| formula | symmetry | case | method | electron work function [eV] |
|---|---|---|---|---|
| rhombohedral Ti$_2$CSb | R$\bar{3}$m, rhombohedral | (11$\bar{2}$0) facet, 9.6 Å film | hybrid DFT (HSE06) | 4.04 |
| hexagonal Ta$_4$CN$_3$ | P$\bar{6}$m2, hexagonal | (11$\bar{2}$0) facet, 4.4 Å film | r2SCAN+SOC | 4.24 |